{"compound": "orthorhombic SeTe3V6", "space_group": "Amm2", "method": "vdW-DF3-opt2", "remark": "doubtful: it includes the strain energy of another functional's geometry", "energy of mixing from V3Te2 and V3Se2 in the I4/mmm structure [meV/atom]": 3.321}